Simulation summary

formula	system	functional	remark	calculated band gap [eV]
α-PbO2-type TiO2 with 1 Al and 1 Ta both substituting for Ti per 8 formula units	lowest-energy config. found, stress σ = 0, s.g. P1	HSE06 on r²SCAN+rVV10 geometries	not checked against measurements; the α-PbO2-type cell's phonons weren't tested	4.3